According to HSE06, Au_Ge in alpha-germanium (charge -1) (remark: rough, as its electronic state depends on the k-points) has a d_Au–Ge (4 nearest Ge) of 2.45 angstrom.